Computed values

formula; symmetry; case; theory; remark; result
Ga7P5Sb2; Cm; zinc at the gallium position (site 3 of 7), 1 in 21; r2SCAN+rVV10; doubtful; "net spin magnetization integrated over the cell 0.110 μB; largest local magnetic moment (spin contribution) 0.015 μB"
AgH4WNS4; I-4; germanium at the nitrogen position, 1 in 4; r2SCAN+D3(BJ); -; "reflectance at 589 nm 25.95 %; n at 589 nm 3.074; Im(ñ) at 589 nm 0.087; n at 193 nm 1.808; Im(ñ) at 193 nm 1.149"
Sr2PdGe2(010); C2/m; 6.6 Å film; DFT (PBEsol); -; surface energy 0.93 J/m2
magnesium orthogermanate; Fd-3m; copper at the germanium position, 1 in 8; DFT (r2SCAN); -; "cell parameter a 8.259 angstrom; average of the 4 shortest interatomic distances from the doping site 1.843 angstrom; ΔV/V (per-atom volumes) 0.386 %"
Hf2Pd; Fd-3m; neutral antisite palladium on the hafnium sublattice (14-fold site), 24-atom cell, Hf-rich; DFT (r2SCAN); -; formation energy 0.99 eV
YPdAuIn(110); F-43m; 7.2 Å film; hybrid DFT (HSE06); -; density of states N(E) averaged over approximately EF ± 0.2 eV 0.370 states/eV per atom
TaTiVSnS8; P2/m; -; DFT (LDA); -; E_f -0.99 eV per atom
V2FePt6(10-10); P-62m; 19.1 Å film; DFT (r2SCAN); not the ground state; "average nearest-neighbor distance 2.619 angstrom; distance between the top and bottom atomic planes of the slab 17.54 angstrom; shortest nearest-neighbor distance 2.539 angstrom"
Hf5Te4; I4/m; strontium at the hafnium position (13-fold site), 1 in 15; N12; -; density of states N(E) averaged over approximately EF ± 0.4 eV 0.653 states/eV per atom
V2NbTa2C5; R-3m; neutral V-on-Ta antisite, 40-atom cell; hybrid DFT (HSE06); doubtful: the cells may differ in a second way, such as a distortion that only some of them made, so their differences needn't come from the stated change; density of states N(E) averaged over approximately EF ± 0.4 eV 0.308 states/eV per atom
MoPt5Cu4(110); P4/mmm; 5.8 Å film; vdW-DF-cx; -; density of states N(E) averaged over approximately EF ± 0.2 eV 0.828 states/eV per atom
LiAgAl2S4; I-4; antimony at the sulfur position, 1 in 16; hybrid DFT (HSE06); -; "cell parameter a 5.706 angstrom; unit cell dimension c 10.39 angstrom; average of the 4 shortest interatomic distances from the doping site 2.662 angstrom; ΔV/V (per-atom volumes) 2.627 %"
TiV2Se6; C2/m; ultrathin sheet, 1 layer; DFT (LDA); -; total magnetic moment per atom 0.22 μB/atom
Sr3AgIn(001); Cmcm; 5.6 Å film; r2SCAN+D3(BJ)-ATM; -; surface energy 0.57 J/m2
Ga6PSb5; P3m1; neutral Sb interstitial, 36-atom cell, from the pure elements; r2SCAN+D3(BJ); -; formation energy 1.80 eV
ordered Mg0.4Cd0.6S; R3m; neutral sulfur vacancy (site 5 of 5), 30-atom cell, from the pure elements; r2SCAN+rVV10; -; formation energy 4.16 eV